{"formula": "YSc3Se2", "sg": "C2/m, #12", "xc": "DFT-r2SCAN", "Y 4d partial density of states at the Fermi level per eV per Y atom": 0.47, "Sc 3d partial density of states at the Fermi level per eV per Sc atom": 0.58, "Se 4p partial density of states at the Fermi level per eV per Se atom": 0.036}